First-principles data

r²SCAN+rVV10 predicts that La₄AsPS₂ (P2/m, No. 10) has an elastic constant (C46) of 23.9 GPa.
r2SCAN meta-GGA predicts that Y₇In (Fm-3m, No. 225) has an elastic constant (C11) of 61.2 GPa, an elastic constant (C12) of 33.4 GPa and an elastic constant (C44) of 37.2 GPa.
r²SCAN+rVV10 predicts that Cu5Sn2Te7 (C2) has an elastic constant (C46) of 0.1 GPa.
r2SCAN meta-GGA gives Pd₃Sn₄ (C2/m, No. 12) an elastic constant (C44) of 46.4 GPa, an elastic constant (C55) of 32.9 GPa, an elastic constant (C66) of 33.9 GPa, an elastic constant (C15) of -13.1 GPa, an elastic constant (C25) of -0.1 GPa and an elastic constant (C35) of -4.5 GPa.
r2SCAN meta-GGA predicts that Zn₂TeS (Cm, No. 8) has an elastic constant (C11) of 115 GPa, an elastic constant (C12) of 30.3 GPa, an elastic constant (C13) of 39.9 GPa, an elastic constant (C22) of 108 GPa, an elastic constant (C23) of 44.8 GPa and an elastic constant (C33) of 98.0 GPa.
r2SCAN meta-GGA gives Y₂ScFe₉ (R-3m, No. 166) an elastic constant (C11) of 181 GPa, an elastic constant (C12) of 82.1 GPa, an elastic constant (C13) of 67.4 GPa, an elastic constant (C33) of 224 GPa, an elastic constant (C44) of 44.2 GPa and an elastic constant (C14) of 5.0 GPa.
r2SCAN meta-GGA predicts that La2O2(SO4) (C2/c) has an elastic constant (C11) of 160 GPa, an elastic constant (C12) of 93.0 GPa, an elastic constant (C13) of 84.1 GPa, an elastic constant (C22) of 166 GPa, an elastic constant (C23) of 76.1 GPa and an elastic constant (C33) of 169 GPa.
r²SCAN+U predicts that CoRh₂GeO₆ (R3, No. 146) has an elastic constant (C15) of 1.9 GPa.
r2SCAN meta-GGA gives Ag₆Si₂O₇ (P2/c, No. 13) an elastic constant (C46) of 1.1 GPa.
r2SCAN meta-GGA gives Ba₃Cu₂ (P-3m1, No. 164) an elastic constant (C11) of 32.0 GPa, an elastic constant (C12) of 10.7 GPa, an elastic constant (C13) of 14.9 GPa, an elastic constant (C33) of 27.7 GPa, an elastic constant (C44) of 14.5 GPa and an elastic constant (C14) of -6.2 GPa.
r2SCAN meta-GGA gives BaZnO2 (R-3m) an elastic constant (C11) of 68.4 GPa, an elastic constant (C12) of 32.3 GPa, an elastic constant (C13) of 45.7 GPa, an elastic constant (C33) of 138 GPa, an elastic constant (C44) of 5.7 GPa and an elastic constant (C14) of -3.6 GPa.
r2SCAN meta-GGA predicts that Cu₃OF₅ (P-1, No. 2) has an elastic constant (C11) of 112 GPa, an elastic constant (C12) of 71.6 GPa, an elastic constant (C13) of 79.2 GPa, an elastic constant (C22) of 114 GPa, an elastic constant (C23) of 69.1 GPa and an elastic constant (C33) of 176 GPa.
r2SCAN meta-GGA predicts that Ba₂MgO₃ (C2/c, No. 15) has an elastic constant (C44) of 35.7 GPa, an elastic constant (C55) of 44.0 GPa, an elastic constant (C66) of 23.2 GPa, an elastic constant (C15) of -11.9 GPa, an elastic constant (C25) of -4.7 GPa and an elastic constant (C35) of 0.0 GPa.
r2SCAN meta-GGA predicts that ScZrInAl (P4mm) has an elastic constant (C11) of 121 GPa, an elastic constant (C12) of 69.7 GPa, an elastic constant (C13) of 70.1 GPa, an elastic constant (C33) of 137 GPa, an elastic constant (C44) of 74.5 GPa and an elastic constant (C66) of 41.3 GPa.
r2SCAN meta-GGA gives Cu₅Ge (C2/m, No. 12) an elastic constant (C44) of 75.5 GPa, an elastic constant (C55) of 39.1 GPa, an elastic constant (C66) of 68.0 GPa, an elastic constant (C15) of 30.3 GPa, an elastic constant (C25) of 5.5 GPa and an elastic constant (C35) of -30.4 GPa.
r2SCAN meta-GGA predicts that Sc₆Ge₂AsTe₃ (C2/m, No. 12) has an elastic constant (C11) of 158 GPa, an elastic constant (C12) of 29.9 GPa, an elastic constant (C13) of 35.0 GPa, an elastic constant (C22) of 139 GPa, an elastic constant (C23) of 57.7 GPa and an elastic constant (C33) of 132 GPa.